First-principles data

compound & case & method & remark & result \\
\hline
amorphous mixed oxide of indium, gallium and zinc in the atomic proportions 2:1:2 & hydroxyl's H at interstitial H (charge +1) & LAK on r2SCAN geometries & such values missed their lab check, which had only other elements; a learned potential made the glass; some sites aren't minima in HSE06; some sites include a lasting rearrangement of the glass & avg. absolute ²H QCC (C_Q, 6 sites, attached O bonded to 2 In + 1 Zn) 0.210 MHz; avg. absolute ²H QCC (C_Q, 4 sites, attached O bonded to 1 In + 1 Zn) 0.228 MHz; avg. absolute ²H QCC (C_Q, 4 sites, attached O bonded to 1 In + 2 Zn) 0.266 MHz \\
amorphous mixed oxide of indium, gallium and zinc in the atomic proportions 2:3:1 & H on metal at interstitial H (charge -1) & DFT-r2SCAN & such values missed their lab check, which had only other elements; a learned potential made the glass; some sites aren't minima in HSE06; some sites include a lasting rearrangement of the glass; most sites probably have a lower form & ²H quadrupole coupling constant magnitude C_Q averaged over the 6 sites where the ²H bonds to 2 In 0.055 MHz; ²H quadrupole coupling constant magnitude C_Q averaged over the 9 sites where the ²H bonds to 1 In and 1 Ga 0.062 MHz \\
indium gallium oxide (amorphous, 2 In per 1 Ga) & hydroxyl's H at interstitial H (charge +1) & DFT-r2SCAN & such values missed their lab check, which had only other elements; a learned potential made the glass; some sites include a lasting rearrangement of the glass & mean abs(C_Q) for ²H over 33 sites 0.225 MHz; lowest absolute value of C_Q(²H) across 33 sites 0.142 MHz; largest ²H NMR quadrupolar coupling magnitude C_Q in a set of 33 sites 0.290 MHz; 1σ variation over 33 sites in the unsigned ²H NMR quadrupolar coupling C_Q 0.044 MHz; mean ²H abs(C_Q), 7 sites whose O is bonded to 2 In 0.266 MHz; avg. absolute ²H QCC (C_Q, 4 sites, attached O bonded to 2 In + 1 Ga) 0.254 MHz \\
amorphous mixed oxide of indium, gallium and zinc in the atomic proportions 3:1:1 & hydroxyl's H at interstitial H (charge -1; with two electrons trapped on metals) & LAK on r2SCAN geometries & such values missed their lab check, which had only other elements; a learned potential made the glass; most sites may ionize in a larger cell; some sites aren't minima in HSE06; most sites include a lasting rearrangement of the glass; most sites are probably less stable than at charge +1 & mean abs(C_Q) for ²H over 33 sites 0.239 MHz; lowest absolute value of C_Q(²H) across 33 sites 0.127 MHz; largest ²H NMR quadrupolar coupling magnitude C_Q in a set of 33 sites 0.302 MHz; 1σ variation over 33 sites in the unsigned ²H NMR quadrupolar coupling C_Q 0.044 MHz; mean ²H abs(C_Q), 9 sites whose O is bonded to 2 In 0.258 MHz; avg. absolute ²H QCC (C_Q, 10 sites, attached O bonded to 2 In + 1 Zn) 0.241 MHz \\
amorphous-phase InGaZnO4 & H on metal at interstitial H (charge -1) & LAK on r2SCAN geometries & such values missed their lab check, which had only other elements; a learned potential made the glass; some sites aren't minima in HSE06; some sites include a lasting rearrangement of the glass; most sites probably have a lower form & mean abs(C_Q) for ²H over 66 sites 0.064 MHz; lowest absolute value of C_Q(²H) across 66 sites 0.025 MHz; largest ²H NMR quadrupolar coupling magnitude C_Q in a set of 66 sites 0.108 MHz; 1σ variation over 66 sites in the unsigned ²H NMR quadrupolar coupling C_Q 0.017 MHz; ²H quadrupole coupling constant magnitude C_Q averaged over the 16 sites where the ²H bonds to 1 Ga and 1 Zn 0.068 MHz \\
indium zinc oxide (amorphous, 1 In per 3 Zn) & H on metal at an O vacancy holding two H (charge 0) & DFT-r2SCAN & such values missed their lab check, which had only other elements; a learned potential made the glass; some sites include a lasting rearrangement of the glass & mean abs(C_Q) for ²H over 14 sites 0.060 MHz; lowest absolute value of C_Q(²H) across 14 sites 0.030 MHz; largest ²H NMR quadrupolar coupling magnitude C_Q in a set of 14 sites 0.076 MHz; 1σ variation over 14 sites in the unsigned ²H NMR quadrupolar coupling C_Q 0.014 MHz; ²H quadrupole coupling constant magnitude C_Q averaged over the 4 sites where the ²H bonds to 1 In and 1 Zn 0.066 MHz; ²H quadrupole coupling constant magnitude C_Q averaged over the 6 sites where the ²H bonds to 2 Zn 0.057 MHz \\
indium zinc oxide (amorphous, 1 In per 1 Zn) & hydroxyl's H at interstitial H (charge +1) & LAK on r2SCAN geometries & such values missed their lab check, which had only other elements; a learned potential made the glass; some sites aren't minima in HSE06; some sites include a lasting rearrangement of the glass & mean abs(C_Q) for ²H over 28 sites 0.213 MHz; lowest absolute value of C_Q(²H) across 28 sites 0.081 MHz; largest ²H NMR quadrupolar coupling magnitude C_Q in a set of 28 sites 0.295 MHz; 1σ variation over 28 sites in the unsigned ²H NMR quadrupolar coupling C_Q 0.058 MHz; avg. absolute ²H QCC (C_Q, 9 sites, attached O bonded to 2 In + 1 Zn) 0.203 MHz; mean ²H abs(C_Q), 8 sites whose O is bonded to 3 In 0.210 MHz \\
indium zinc oxide (amorphous, 5 In per 1 Zn) & H on metal at an O vacancy holding two H (charge 0) & DFT-r2SCAN & such values missed their lab check, which had only other elements; a learned potential made the glass; some sites aren't minima in HSE06; some sites include a lasting rearrangement of the glass & mean abs(C_Q) for ²H over 16 sites 0.051 MHz; lowest absolute value of C_Q(²H) across 16 sites 0.026 MHz; largest ²H NMR quadrupolar coupling magnitude C_Q in a set of 16 sites 0.074 MHz; 1σ variation over 16 sites in the unsigned ²H NMR quadrupolar coupling C_Q 0.014 MHz; ²H quadrupole coupling constant magnitude C_Q averaged over the 6 sites where the ²H bonds to 2 In 0.064 MHz; ²H quadrupole coupling constant magnitude C_Q averaged over the 3 sites where the ²H bonds to 3 In 0.041 MHz \\